Calculated properties

| Compound | Space group | System | Method | Remark | Result |
|---|---|---|---|---|---|
| W | Im-3m | randomly placed Ga atoms on W sites, 12.0 per 100 lattice sites | DFT (PBEsol) | - | ρ 18.3 g/cm³; relative volume difference from the pristine crystal with the same number of sites (uncertain by 0.5 percentage points or more) -0.7 % |
| hydroxyl-terminated monoclinic HfO2(-111) with 2.3 terminal and 2.3 bridged OH per nm² | - | band of the symmetric Ga-C stretch of CH2 bonded to C and Ga (2 modes per cell) at the reacting site after the step O-H* + GaEt3 → O-GaEt2* + C2H6, simulation cell of 1.3 nm² | DFT (PBEsol) | not checked against measurements; the product may have lower forms; less sure, as it couples to atoms that were held | IR intensity per cell from the dynamic dipole normal to the surface 2.7 km/mol |
| GaN (10-10) surface, otherwise clean | - | reaction CH3* + H* → CH4(g) (recombinative desorption) at two top atoms that face each other across a trough (Ga-CH3 and N-H), surface supercell of 1.32 nm² | rev-vdW-DF2//r²SCAN+rVV10 | r2SCAN+rVV10 missed its lab check on barriers | energy barrier 1.45 eV; reverse reaction barrier relative to the adsorbed product state 0.67 eV |
| 4H-SiC(0001), with one H on each top Si atom | - | etch step (*C)3Si• + Cl2(g) → (*C)3SiCl + Cl(g) (the dangling bond taking Cl from Cl2), 0.98 nm² cell | r²SCAN+rVV10 | on the hexagonally stacked one of this polytype's two terraces | product Si-Cl bond length (new bond) 2.07 Å |
| subsurface N_i beneath Al/Ni-terminated NiAl(110) | - | weakest-bound of 4 N_ads per cell (5.7 nm⁻²) taken to its lowest-energy site with depth between 2.15 and 4.3 Å, the rest remaining N_ads | rev-vdW-DF2 | - | ν_min(N) (lowest of 3 modes, fixed host) 430 cm⁻¹; N vibrational frequency (second highest of three modes, frozen lattice) 543 cm⁻¹; N vibrational frequency (highest of three modes, frozen lattice) 648 cm⁻¹ |
| gas-phase conversion of WOClI3 to WOI4 via protonolysis by HI with release of HCl | - | - | transition-state theory with Eckart tunneling on CCSD(T)//ωB97X-D3(BJ) | the same calculation in ωB97M-V missed its lab check on rates; its basis overbinds saddles with such heavy atoms, so the barrier is probably too low | log₁₀[k_∞(100 °C)/(cm³ molec⁻¹ s⁻¹)] -19.0; log₁₀[k_∞(200 °C)/(cm³ molec⁻¹ s⁻¹)] -18.0; log₁₀[k_∞(300 °C)/(cm³ molec⁻¹ s⁻¹)] -17.3; log₁₀[k_∞(400 °C)/(cm³ molec⁻¹ s⁻¹)] -16.8 |
| WC | P-6m2, No. 187 | structure type WC, compressive load ∥ [10-10], other σ_ij = 0 | r2SCAN meta-GGA | - | ρv² of the softest acoustic phonon as q → 0 (compressive strain ε = 10%) 190.3 GPa; ρv² of the softest acoustic phonon as q → 0 (compressive strain ε = 14%) 103.8 GPa |
| amorphous HfO2 on amorphous SiO2 | - | O atom (bonded to 1 Si at 1.67 Å and 2 Hf at 2.03 to 2.25 Å; 2.9 Å from the defect's centre; 0.2 Å into the amorphous SiO2 from the interface) at an O vacancy with added F (charge +1; 1.2 Å into the amorphous HfO2 from the interface) in a stack | HSE06 hybrid DFT | one small model of the interface; includes a wider rearrangement of the stack | net charge on O from ground-state IAO population analysis -0.83 e |
| InGaZnO4 (R3m) with Hf on 4% of the In sites (4.9×10²⁰ cm⁻³) | - | crystal with Ga and Zn in separate layers, periodic array of neutral dopants, at the undoped r2SCAN lattice, site symmetry 3m, no spin-orbit coupling | r2SCAN meta-GGA | the same calculation in HSE06 missed its lab check; another form is close in energy, and other methods may prefer it | theoretical band gap change of the undoped host at the same electron concentration in a jellium background -0.001 eV; blue shift of the absorption edge of the undoped host at the same electron concentration in jellium 0.795 eV; electron optical effective mass (undoped host, same electron concentration, jellium background) 0.354 m_e; unscreened free-carrier plasma energy of the undoped crystal with as many electrons and a uniform neutralising background 1.38 eV |
| a-InGaO (In:Ga = 1:2) | - | Ga atom (bonded to 4 O; 3.53 Å from the defect) at interstitial H (charge +1; as a hydroxyl; nearest metals Ga at 2.3 Å, Ga at 2.4 Å, In at 2.8 Å, Ga at 3.0 Å and Ga at 3.0 Å) | HSE06 on r²SCAN geometries | such values missed their lab check; a learned potential made the glass; the sign means little, as η is near 1 | C_Q (e²qQ/h) of ⁷¹Ga 29.1 MHz |
| Co(iPr-amd)2 adsorbed on Si-terminated CoSi2(111) precovered with 4.0 CH3 per nm² | - | 1.49 nm² cell, iPr-amd: N,N'-diisopropylacetamidinate | optB88-vdW//rev-vdW-DF2 | the same calculation in rev-vdW-DF2 missed its lab check on clean surfaces; it binds differently on the clean surface | shift in adsorption energy vs. the clean surface (positive if weaker) 1.14 eV |
| Si0.5Ge0.5(100)-(2×1), with one H on each dimer atom | - | recoil ejection of GeH from the surface, kick 50° from the outward normal at a random open azimuth to the group GeH as a whole, which has 2 Ge-Ge and 1 Ge-Si bonds to the surface and whose Ge lies 1.45 Å below the highest atom, 1.22 nm² cell at 0 K | r2SCAN meta-GGA | Bader's method divides the host's own bonds unreliably | net atomic charge from Bader analysis of the Ge atom about to be kicked 0.20 e; mean Bader charge on the bonded Ge neighbors before the kick -0.21 e; mean Bader charge on the bonded Si neighbors before the kick 0.81 e |
| Ir_Si in Mo3Si(110) (Si termination, depth 3.2 Å) | - | - | RPBE on rescaled rev-vdW-DF2 geometries | the same calculation in rev-vdW-DF2 missed its lab check on pure metals | ΔE_sub (Ir from Ir(s), Si to Si(s)) 0.98 eV |
| bare Ta(110) | - | band of the C-H stretch of CH bonded to two C and Ru (5 modes per cell) at the reacting site after the step RuCp2 → Ru(C5H5)* + C5H5*, 1.2 nm² cell | DFT (PBEsol) | such values missed their lab check in r2SCAN+rVV10; the product may have lower forms | intensity-weighted band center in the harmonic approximation 3159 cm⁻¹ |
| Ni at the coherent twin boundary of a Σ3 (111)[1-10] symmetric tilt bicrystal of fcc Rh | - | GB solute coverage = 1.33 atoms nm⁻² | RPBE | the same calculation in r2SCAN missed its lab check | E_seg at the most stable site (reference: most stable site in bulk Rh, negative = bound) -0.03 eV |
| clean Cu(111) surface | - | C atom (bonded to 3 H and Si) of intact adsorbed SiMe(OMe)3, adsorption density 1.14 nm⁻² | r²SCAN on r²SCAN+rVV10 geometries | the hole is probably overscreened in this small cell | atoms-in-molecules (AIM) charge on C with the core vacancy present and its charge counted -1.45 e; core-hole-induced increase in the adsorbate's Bader electron count (overestimates CT) 0.45 |
| bare Ru(0001) | - | surface Ru atom (bonded to H and 9 Ru; level with the adsorbate-free surface's top heavy atom) beside intact adsorbed Ti(OiPr)4, coverage 0.63 per nm² | RPBE ΔSCF on r²SCAN+rVV10 geometries | its lab check passed, but had no case like this | Ru 3d5/2 binding energy (referenced to the Fermi level, calibrated to one measured line) 279.64 eV; ΔE_B(Ru 3d5/2) relative to the substrate line -0.36 eV |
| alpha-Al2O3 | - | Ru at an interstitial site, spin-1/2 center with charge +3 and roughly C1 symmetry | PBEsol on HSE06 geometries | - | integrated spin density summed over all Al sites 0.02 electrons; integrated spin density summed over all O sites 0.25 electrons; integrated spin density summed over all Ru sites 0.73 electrons |
| wurtzite GaN with Zn on 25% of the cation sites and Ge on 25% of the cation sites | - | stress-free, one quasi-random Ga24Zn12Ge12N48 cell, single domain | r2SCAN meta-GGA | not checked against measurements | piezoelectric coefficient e33 0.63 C/m²; piezoelectric coefficient e31 -0.35 C/m²; piezoelectric coefficient e15 -0.25 C/m²; substrate-clamped piezoelectric coefficient (e31,f) -0.51 C/m² |
| BN | P6_3mc, No. 186 | (10-10) cleavage, wurtzite phase, interplanar distance 1.47 Å at the cut, each surface terminated by B and N | r2SCAN meta-GGA | - | normal traction T_n at rigid opening δ = 1.05 Å 38.6 GPa; normal traction T_n at rigid opening δ = 1.4 Å 17.9 GPa; normal traction T_n at rigid opening δ = 1.9 Å 6.53 GPa; normal traction T_n at rigid opening δ = 2.6 Å 2.10 GPa; normal traction T_n at rigid opening δ = 3.6 Å 0.52 GPa |
| single Co adatom at a triangular-microfacet step edge (B step) on the (0001) face of Mg | - | - | r²SCAN+rVV10 | the adatom is metastable, as it's lower once it enters or rearranges the surface | minimum Mg distance at the step's foot 2.54 Å; magnitude of the Hirshfeld-partitioned spin moment at the step foot 2.05 μB |
| a-InGaZnO4 terminated by OH at an areal density of 6.9 nm⁻² | - | band of the Ga-O stretch of O bonded to Ga and Si (mixed with the antisymmetric Si-Cl stretch of Cl bonded to Si; one mode per cell) at the reacting site before the step O-H* + O-Si(SiCl3)Cl2* → (O)2Si(SiCl3)Cl* + HCl (earlier: Si2Cl6 binds at O-H and loses Cl as HCl; SiCl3 = trichlorosilyl), simulation cell of 1.2 nm² | rev-vdW-DF2 | one small patch, and a learned potential made the glass | average interatomic distance in the bonds that stretch 1.830 Å |
| MoO2Br2···HCOOH reactant complex on the gas-phase addition pathway to MoO(HCOO)(OH)Br2 | - | 2S+1 = 1 | ωB97X-D3(BJ) | - | ΔS(298 K, 1 bar) relative to separated reactants -165.7 J/(mol K); overall charge on the first reactant's atoms by Hirshfeld (stockholder) partitioning -0.09 e |
| bilayer of boron phosphide on WSSe (S-W-Se from the bottom) midway between AbA Ba and AbA Cb stacking | - | stacking sequence read from the bottom up, capital letters denote anions, lattice-matched by strain | r²SCAN+rVV10 | not checked against measurements | relative energy with respect to AbA Ba stacking -3.39 meV per unit cell; interlayer distance between facing atomic planes 3.621 Å; potential step (top vacuum minus bottom vacuum) 797.4 mV |
| tin-doped InAs (F-43m) with a dopant concentration of 2.8×10²⁰ atoms/cm³ (1.56% of the arsenic replaced) | - | periodic impurity array (q = 0), undoped r2SCAN+rVV10 latt. params., w/o SOC | r2SCAN meta-GGA | not checked against measurements; its carriers are neither clearly free nor bound | ΔE_C on doping (host-core aligned) 0.048 eV; spectral weight retained by the conduction band edge 98 %; Sn contribution to the conduction band minimum 0.5 % |
| AlI3(ad) → AlI2(ad) + I(ad) on Al/Ir-terminated IrAl(110) precovered with 3.9 × 10¹⁴ Al atoms/cm² | - | A = 1.02 nm² | r²SCAN+rVV10//rev-vdW-DF2 | the same calculation in rev-vdW-DF2 missed its lab check on clean surfaces' barriers; it may split as it lands | activation energy from the adsorbed reactant 0.06 eV |
| C_Si substitution at the coincidence-site-lattice interface between tetragonal MoSi2(110) and a graphene bilayer | - | one solute atom per 0.71 nm², matched at 4:13 surface cells, rotated by 13.9°, graphene strained by 2.1% and 1.8% | RPBE+D4 | the same calculation in r2SCAN missed its lab check; an idealized interface, with no sites tried inside the graphene | change in ideal work of separation per segregant atom, Rice-Wang thermodynamic model, segregant on the MoSi2 fracture surface (negative if embrittling) -0.01 eV |
| O vacancy with added H near the interface of amorphous Al2O3 on β-Ga2O3(-201) | - | 1.4 angstroms inside the Al2O3 (amorphous) from interface 1 | HISS | one site in one model; a lower structure may be missing; the passivant doesn't stay bonded at the defect; its depth differs with its charge; not checked against measurements | passivation reaction energy (negative if exothermic) exchanging atoms with H2 molecules (Fermi level at mid-gap of β-Ga2O3) -1.94 eV |
| H2Se/C54-TiSi2(001), clean surface | - | coverage 0.64 per nm², reacted: split into SeH (on Si and Ti) and H (on Si and Ti), 1 Se-H bond opened | r²SCAN+rVV10 | not checked against measurements; the thin slab distorts; the surface is metastable, as it has a lower form; other products may be lower | energy change on reactive adsorption of the gas-phase molecule (negative if exothermic) -1.98 eV |
| antiferrodistortive SrTiO3 | - | Os substitutional on Ti, charge +2, spin 1, about C1 symmetry, nucleus: O with 1 Os at 1.93 Å, 1 Ti at 2.06 Å and 2 Sr at 2.74 to 2.77 Å, 1.93 Å from the atom with the most spin | PBEsol on HSE06 geometries | some of the distortion may be the host's own | ¹⁷O isotropic hyperfine coupling constant -1.14 MHz; ¹⁷O dipolar hyperfine coupling T (A∥ = a_iso + 2T) 5.99 MHz; C_Q(¹⁷O) -3.98 MHz; site spin magnetisation (Voronoi-cell integration) 0.165 electrons |
| TaN(001)/amorphous HfO2/TaN(001) with an excess of 4.8 O atoms nm⁻² | - | N atom (bonded to 1 Ta at 1.90 Å and 2 Hf at 2.19 Å; 0.1 Å from the defect's centre; 1.9 Å into the amorphous HfO2 from the electrode's outer plane) at an O vacancy (2.0 Å into the amorphous HfO2 from the electrode's outer plane) in a stack | PBEsol ΔSCF on r²SCAN geometries | atoms' shifts narrowly missed their lab check; one small model of the interface; the stack has a lower, rebuilt form; includes a wider rearrangement of the stack; atoms move off their sites | N 1s BE shift vs. the same atom without the defect -1.45 eV; N 1s ΔBE, initial-state part (with defect minus without, same atom) -1.45 eV; final-state component of the N 1s CLS vs. the same atom in the defect-free cell 0.00 eV |
| the first transition state in the aqueous oxidation of the Si-Ge bond of SiF3-Ge(SiH3)3 (a cluster model of SiGe) by H2O2 | - | 3 further explicit waters, etchant at 1 mol/L, multistep oxidation; at this point: Si-O forms and H transfer | ωB97M-V/SMD//B3LYP-D4 | - | Wiberg bond order (WBO) of the silicon–germanium bond to the leaving group 0.87; intrinsic atomic orbital (IAO) charge on the Si center 1.69 e; IAO partial charge of the leaving germanium atom -0.37 e; WBI of the forming Si–O bond 0.41 |